{"formula": "Ba₂Ag₂CS", "sg": "P6̄m2, #187", "xc": "PBE+D3", "electronic density of states near the Fermi level (within about 0.4 eV) [states/eV per atom]": 0.198}
{"formula": "BiSbTe₃", "sg": "R3m, #160", "case": "2D sheet, 1L", "xc": "DFT-LDA", "cleavage energy Ecl [J/m^2]": 0.32}
{"formula": "rock-salt SnTe", "sg": "Fm-3m", "case": "(001) surface, 15.7 Å film", "xc": "DFT (PBEsol)", "average nearest-neighbor distance [angstrom]": 3.026, "distance between the top and bottom atomic planes of the slab [angstrom]": 12.47, "separation of the closest pair of atoms [angstrom]": 2.978}
{"formula": "NiFe(112̄0) slab", "sg": "R3̄m, #166", "case": "slab thickness = 5.0 Å", "xc": "DFT (PBE)", "electron work function [eV]": 4.27}
{"formula": "alpha-TiCl₃", "case": "2D sheet, 1L", "xc": "MACE-MPA-0 (machine-learned potential)", "remark": "doubtful: it includes the strain energy of another functional's geometry", "formation energy from the elements [eV per atom]": -1.71}
{"formula": "Ba₂Sn(010) slab", "sg": "Pnma, #62", "case": "slab thickness = 11.4 Å", "xc": "HSE03", "IP [eV]": 2.45}
{"formula": "In₃GaP₄(010) slab", "sg": "Cm, #8", "case": "slab thickness = 10.2 Å", "xc": "r2SCAN+rVV10", "remark": "doubtful: it includes the strain energy of another functional's geometry", "specific surface energy [J/m^2]": 0.85}
{"formula": "Pt₂Ga₃", "case": "(0001) slab, around 10 Å in thickness", "xc": "r2SCAN meta-GGA", "electron work function [eV]": 4.32}
{"formula": "ZrTi2C3", "sg": "P-3m1", "case": "neutral C vacancy (next to 6 Ti), 24-atom cell", "xc": "optB86b-vdW", "electronic density of states near the Fermi level (within about 0.4 eV) [states/eV per atom]": 0.256}
{"formula": "NbW₂MoS₈", "sg": "Pmm2, #25", "case": "neutral Nb antisite on the W site (Nb_{W}) (site 1 of 2), calculated in a cell of 24 atoms", "xc": "PBE+D3(BJ)", "electronic density of states near the Fermi level (within about 0.4 eV) [states/eV per atom]": 0.284}
{"formula": "Zn2PI", "sg": "R3m", "case": "sheet, 1 layer", "xc": "HSE06@PBE", "theoretical lowest direct band-gap energy E_dir [eV]": 2.144}
{"formula": "MnP-type NiGe(010) slab", "case": "slab thickness = 6.9 Å", "xc": "DFT (PBE)", "electronic density of states near the Fermi level (within about 0.4 eV) [states/eV per atom]": 0.525}